Computed values

- Mg$_5$O$_2$Te$_3$ [#119]: GGA-PBEsol CBM effective mass 0.19 m₀
- Rb2SnH6 [Fm-3m]: AM05 CBM effective mass 0.42 m₀
- Cd$_3$Be$_4$S$_6$Se [#160]: r²SCAN CBM effective mass 0.27 m₀
- RaMg2TeS2 [Immm]: TASK CBM effective mass 0.39 m₀
- strontium barium zinc nitride SrBaZnN$_2$ [#107]: GGA-PBEsol (remark: doubtful: two programs disagree under PBEsol) CBM effective mass 0.95 m₀
- cesium scandium selenide CsScSe$_2$ [#15]: GGA-PBEsol CBM effective mass 1.45 m₀
- ordered Zr$_{0.5}$Ti$_{0.5}$PtSi [#115]: GGA-PBEsol CBM effective mass 0.51 m₀
- Al4AsSb3 [P3m1]: vdW-DF-cx CBM effective mass 0.11 m₀